According to r2SCAN+rVV10, YCsS2 [R-3m, no. 166] has a formation enthalpy of -2.18 eV/atom. At the DFT-r2SCAN level, the (111) face of brannerite-type V2ZnO6 shows a surface energy γ of 0.66 J/m^2. According to DFT-r2SCAN, Os6Ta2Sc6SrBaSb2 [P4mm, no. 99] has a modulus of elasticity in shear of 52 GPa and a Young's modulus E of 128 GPa. At the DFT-r2SCAN level, Hf6O11F2 [P-1, no. 2] shows a density of 9.79 g/cm3, a decomposition energy (negative if stable) of 50 meV/atom and a cohesive energy of the solid of 7.53 eV/atom. According to r2SCAN+D4, Si2Te [Cmcm, no. 63] has an interlayer slip barrier per unit area of 4.89 meV/Å² and a sliding barrier ΔE_slide (larger value if there are two inequivalent gaps) of 4.89 meV/Å². According to r2SCAN+rVV10, Hf20CsHTe8 [Pmm2, no. 25] has a theoretical band-gap energy of 0.00 eV. According to r2SCAN+U, VY3O6 [R-3, no. 148] has a modulus of elasticity in shear of 26 GPa and a Young's modulus E of 73 GPa. According to DFT-r2SCAN, the (11-1) face of GaNa3O3 [P2_1/c, no. 14] has a surface energy γ of 0.59 J/m^2. At the DFT-r2SCAN level, Pd5Ta3Te2 [Amm2, no. 38] shows a density of 11.09 g/cm3, a decomposition energy (negative if stable) of 119 meV/atom, a cohesive energy of the solid of 5.23 eV/atom and an electronic density of states at the Fermi level N(E_F) of 0.61 per eV per atom. At the DFT-r2SCAN level, W3B2C2 [P6_3/mmc, no. 194] shows a modulus of elasticity in shear of 291 GPa and a Young's modulus E of 693 GPa. At the r2SCAN+rVV10 level, the (0001) face of Ir11La4 [P-3m1, no. 164] shows a surface energy γ of 1.93 J/m^2. At the DFT-r2SCAN level, Zr4Ba5O12 [I4/mmm, no. 139] shows a modulus of elasticity in shear of 73 GPa and a Young's modulus E of 182 GPa. According to r2SCAN+rVV10, BiTh2SrSb2 [P-3m1, no. 164] has a density of 8.08 g/cm3, a decomposition energy (negative if stable) of 24 meV/atom, a cohesive energy of the solid of 4.89 eV/atom and an electronic density of states at the Fermi level N(E_F) of 0.38 per eV per atom. At the DFT-r2SCAN level, TcSi24O47 [P1, no. 1] shows a density of 2.73 g/cm3, a decomposition energy (negative if stable) of 85 meV/atom and a cohesive energy of the solid of 6.38 eV/atom. At the r2SCAN+rVV10 level, the (010) face of Zn8Cd7GdAsTe7Se8 [Cm, no. 8] shows a surface energy γ of 0.56 J/m^2. According to r2SCAN+U, V2AlCa2O9 [P2_1/m, no. 11] (remark: the magnetic order is undecided) has a maximum local magnetic moment of 0.70 Bohr magnetons, a net magnetization of 0.00 T and an energetic preference for ferromagnetism over the lowest-lying alternative ordering of 0.0 meV per magnetic atom. According to r2SCAN+rVV10, CsRbSiTe3 [P21/c] has an elongation of the Wulff shape of 1.1, a Wulff shape flatness of 1.38, a Wulff area fraction of the main facet family of 36 %, a Wulff-averaged surface energy of 0.20 J/m^2, a 5 nm particle formation energy of -0.725 eV/atom and a sphericity of the equilibrium crystal shape of 0.89. At the r2SCAN+U ΔSCF, scaled to measurement level, KBaLaSiO5 [Ima2] shows an estimated energy of the first Ce³⁺ 4f–5d absorption band of 2.96 eV. According to DD-RSH-CAM with spin-orbit coupling, Cu3PS4 [Pmn21] has a theoretical bandgap difference (lowest direct − fundamental, DD-RSH-CAM) of 0.16 eV. According to r2SCAN+rVV10, Ba8Si2Te7 [P2/c, no. 13] has a net magnetization of 0.00 Bohr magnetons per atom. According to r2SCAN+U, MoLa2O6 [C2/c, no. 15] has a net magnetization of 0.00 Bohr magnetons per atom. According to r2SCAN, against HSE06's band edges, a nitrogen-for-oxygen substitution (N_O) in GaRbO2 [Pbca, no. 61] has a donor energy level below the bottom of the conduction band of 3.63 eV, a deepest defect level measured from the nearest band edge of 1.92 eV, an acceptor charge transition level referenced to the VBM of 2.96 eV and a classical capture barrier height in the configuration coordinate diagram of 1.23 eV. According to DFT-r2SCAN, Cr3B2 [P4/mbm, no. 127] has a maximum local magnetic moment of 1.11 Bohr magnetons, a net magnetization of 0.09 T, a magnitude of the spin polarization at the Fermi level of 5 % and an energetic preference for ferromagnetism over the lowest-lying alternative ordering of -11 meV per magnetic atom. According to r2SCAN+rVV10, BiIn3Se [P2_1/m, no. 11] has a B_0 of 28 GPa. According to optB86b-vdW, Bi2Ac3 [R-3m, no. 166] has a volume per atom of 43.3 Å³ per atom. At the DFT-r2SCAN level, Re3MgY2 [P6_3/mmc, no. 194] shows a B_0 of 149 GPa. At the band alignment in G0W0 (on r2SCAN's bands) level, the (110) surface of Rb2HfSI4 [P4/mmm] (against: water) (remark: from the mean of two faces 0.8 eV apart; a learned potential puts a cut that couldn't be used 0.06 J/m² lower) shows a limiting driving force for water splitting at pH 7 on the most stable surface (G0W0) of 0.42 eV. According to r2SCAN+rVV10, rhombohedral Bi2Te3 has a density of 7.59 g/cm3, a decomposition energy (negative if stable) of -64 meV/atom and a cohesive energy of the solid of 2.79 eV/atom. When it is measured, the density is 7.5 g/cm³ (solid at its melting point) and the cohesive energy is 2.34 eV per atom (heats of formation). At the DFT-r2SCAN level, In8Sc7MgTe16 [C2/m, no. 12] shows a density of 5.61 g/cm3, a decomposition energy (negative if stable) of 33 meV/atom, a cohesive energy of the solid of 3.63 eV/atom and an electronic density of states at the Fermi level N(E_F) of 0.07 per eV per atom. According to r2SCAN+rVV10, MoSn30BaSe32 [P1, no. 1] has a formation enthalpy of -0.50 eV/atom. According to DFT-r2SCAN, the (001) face of Au13AgCu8Pd2 [P4mm, no. 99] has a surface energy γ of 0.90 J/m^2. According to DFT-r2SCAN, Al4Zn3Ba4Si16 [P-43n, no. 218] has a formation enthalpy of -0.23 eV/atom.